Compound, Space group, System, Theory, Remark, "Direct multiphonon-emission cross section for conduction-band electron capture at 300 K, q = 0 [cm²]", "Direct multiphonon-emission cross section for conduction-band electron capture at 150 K, q = 0 [cm²]", "Direct multiphonon-emission cross section for conduction-band electron capture at 450 K, q = 0 [cm²]", "Nonradiative electron capture coefficient at 300 K, direct multiphonon emission, for a center initially in charge state 0 [cm³/s]", "Local Arrhenius activation energy of the electron-capture cross-section σ_n at about 300 K, trap charge 0 before capture [eV]"
alpha-Al2O3, R-3c, "P on Al's site, net spin 0 μB at charge 0 and 1 μB at charge -1", HSE06 + one-dimensional multiphonon theory, "from an extrapolated curve; such values missed their lab check badly, and real capture can be far faster", 4.6e-18, 8.5e-19, 1.7e-17, 8.6e-11, 0.09